- CH3C(O)CC(CH2)O* + O* → CH3C(O)CC(CH)O* + OH* step on the (110) surface of Mo: harmonic transition-state theory on rev-vdW-DF2 (remark: this method missed its lab check on barriers) log10 of the forward rate constant in site⁻¹ s⁻¹ at 200 °C and unit coverages -2.8, log10 of the forward rate constant in site⁻¹ s⁻¹ at 300 °C and unit coverages -0.1, log10 of the forward rate constant in site⁻¹ s⁻¹ at 400 °C and unit coverages 1.8, log10 of the backward rate constant in site⁻¹ s⁻¹ at 300 °C and unit coverages 7.7
- CHNH* → CH* + NH* on Ru(10-11): harmonic transition-state theory on optB88-vdW//rev-vdW-DF2 (remark: the same calculation in rev-vdW-DF2 missed its lab check on barriers) log10 k_fwd (s⁻¹) at 200 °C 2.0, log10 k_fwd (s⁻¹) at 300 °C 4.0, log10 k_fwd (s⁻¹) at 400 °C 5.4, log10 of the backward rate constant in site⁻¹ s⁻¹ at 300 °C and unit coverages -6.0